Fe2CoCuN [P4/mmm], P substituting for N, 1 in 8 / PBEsol / density of states within about 0.4 eV of the Fermi level: 0.962 states/eV per atom / spin polarisation near the Fermi level: -32.59 % / net spin moment of the cell: 37.6 μB / largest spin moment on one atom: 2.048 μB
LaPdGa [P6̄m2], Hᵢ⁰ center, 36-atom cell / HSE06 / density of states within about 0.4 eV of the Fermi level: 0.598 states/eV per atom